| crystal | case | functional | remark | result |
|---|---|---|---|---|
| Ge(111) with one F bonded to every outermost Ge atom | etch step Br2(g) → Br (on a further Ge) + Br (on the site's own Ge), with the surface's Ge-Ge and Ge-Ge (the named bond) parted (the first reaction of Br2 near the Ge-Ge back bond of (*Ge)2GeF2; once the site has reacted with 1 F2), lateral cell area of 1.25 nm² | transition-state theory on RPBE//r2SCAN+rVV10 | r2SCAN+rVV10 missed its lab check on barriers; an adsorbed atom starts beneath the surface; another bond may react more easily | log10 of the rate of crossing the barrier in s⁻¹ (from the gas at 1 Torr, per free site, 25 °C) -22.0; log10 of the rate of crossing the barrier in s⁻¹ (from the gas at 1 Torr, per free site, 250 °C) -11.6; log10 of the rate of crossing the barrier in s⁻¹ (from the gas at 1 Torr, per free site, 600 °C) -6.0 |
| low-cristobalite SiO2(101) surface with 4.9 Cl per 100 Å² | etch step (*O)SiCl3 + HF(g) → *OH + SiCl3F(g) (HF breaking the last Si-O back bond; once the site has reacted with 2 HCl), periodic slab with a lateral area of 1.63 nm² | transition-state theory on HSE06-D3(BJ)//r2SCAN+rVV10 with a ωB97M-V cluster correction | r2SCAN+rVV10 missed its lab check on barriers | log10 of the rate of crossing the barrier in s⁻¹ (from the gas at 1 Torr, per free site, 25 °C) -8.3; log10 of the rate of crossing the barrier in s⁻¹ (from the gas at 1 Torr, per free site, 250 °C) -3.8; log10 of the rate of crossing the barrier in s⁻¹ (from the gas at 1 Torr, per free site, 600 °C) -1.4; log10 of the rate constant of crossing the barrier in s⁻¹ (from the adsorbed state, 25 °C) -1.5; log10 of the rate constant of crossing the barrier in s⁻¹ (from the adsorbed state, 250 °C) 4.5 |
| β-Si3N4(0001) at surface densities of 6.0 F nm⁻² and 6.0 NH nm⁻² | etch step (*N)2(*NH)SiF + COF2(g) → (*N)2SiF2 + *NH(COF) (COF2 breaking the Si-N back bond (to *NH)), periodic slab with a lateral area of 1.50 nm² | transition-state theory on HSE06-D3(BJ)//r2SCAN+rVV10 | r2SCAN+rVV10 missed its lab check on barriers | log10 of the rate of crossing the barrier in s⁻¹ (from the gas at 1 Torr, per free site, 25 °C) -43.5; log10 of the rate of crossing the barrier in s⁻¹ (from the gas at 1 Torr, per free site, 250 °C) -24.9; log10 of the rate of crossing the barrier in s⁻¹ (from the gas at 1 Torr, per free site, 600 °C) -14.9; log10 of the rate constant of crossing the barrier in s⁻¹ (from the adsorbed state, 25 °C) -37.1; log10 of the rate constant of crossing the barrier in s⁻¹ (from the adsorbed state, 250 °C) -16.8; log10 of the rate constant of crossing the barrier in s⁻¹ (from the adsorbed state, 600 °C) -6.1 |
| H/Ge(001)-(2×1), H-covered everywhere but the reaction site | reaction SiH2Cl2(g) → SiH2Cl* + Cl* (dissociative adsorption; SiH2Cl goes to the Ge atom and Cl to the Sn atom) at neighbouring atoms of two dimers in one row (bare Ge and bare Sn), 2.56 nm² slab cell | transition-state theory on HSE06-D3(BJ)//r2SCAN+rVV10 with a ωB97M-V cluster correction | r2SCAN+rVV10 missed its lab check on barriers | log10 of the rate of crossing the barrier in s⁻¹ (from the gas at 1 Torr, per free site, 300 °C) 1.0; log10 of the rate of crossing the barrier in s⁻¹ (from the gas at 1 Torr, per free site, 400 °C) 1.1; log10 of the rate of crossing the barrier in s⁻¹ (from the gas at 1 Torr, per free site, 500 °C) 1.1; log10 of the rate constant of crossing the barrier in s⁻¹ (from the adsorbed state, 300 °C) 6.6; log10 of the rate constant of crossing the barrier in s⁻¹ (from the adsorbed state, 400 °C) 7.4; log10 of the rate constant of crossing the barrier in s⁻¹ (from the adsorbed state, 500 °C) 8.0 |
| Si(100)-(2×1), with one H on each dimer atom | etch step Br2(g) → Br (on a further Si) + Br (on a further Si), with the surface's Si-Si parted, and Si-H formed (the first reaction of Br2 near the Si-Si back bond of (*Si)SiBr3; once the site has reacted with 2 HBr), 1.18 nm² cell | transition-state theory on RPBE//r2SCAN+rVV10 | r2SCAN+rVV10 missed its lab check on barriers; another bond may react more easily | log10 of the rate of crossing the barrier in s⁻¹ (from the gas at 1 Torr, per free site, 25 °C) -28.1; log10 of the rate of crossing the barrier in s⁻¹ (from the gas at 1 Torr, per free site, 250 °C) -15.4; log10 of the rate of crossing the barrier in s⁻¹ (from the gas at 1 Torr, per free site, 600 °C) -8.6 |
| bare Au(111) | etch step CH3Cl(g) → CH3 (on 1 Au) + Cl (on 3 Au) (CH3Cl breaking its C-Cl bond), 1.16 nm² cell | transition-state theory on rev-vdW-DF2//r2SCAN+rVV10 | not checked against measurements | log10 of the rate of crossing the barrier in s⁻¹ (from the gas at 1 Torr, per free site, 25 °C) -18.4; log10 of the rate of crossing the barrier in s⁻¹ (from the gas at 1 Torr, per free site, 250 °C) -9.3; log10 of the rate of crossing the barrier in s⁻¹ (from the gas at 1 Torr, per free site, 600 °C) -4.2; log10 of the rate constant of crossing the barrier in s⁻¹ (from the adsorbed state, 25 °C) -13.1; log10 of the rate constant of crossing the barrier in s⁻¹ (from the adsorbed state, 250 °C) -2.3; log10 of the rate constant of crossing the barrier in s⁻¹ (from the adsorbed state, 600 °C) 3.5 |
| bare GaAs(110) | reaction H2 → H* + H* (dissociative adsorption), 1.35 nm² cell | transition-state theory on rev-vdW-DF2//r2SCAN+rVV10 | r2SCAN+rVV10 missed its lab check on barriers | log10 of the rate of crossing the barrier in s⁻¹ (from the gas at 1 Torr, per free site, 100 °C) -13.1; log10 of the rate of crossing the barrier in s⁻¹ (from the gas at 1 Torr, per free site, 200 °C) -9.6; log10 of the rate of crossing the barrier in s⁻¹ (from the gas at 1 Torr, per free site, 300 °C) -7.2; log10 of the rate of crossing the barrier in s⁻¹ (from the gas at 1 Torr, per free site, 400 °C) -5.6 |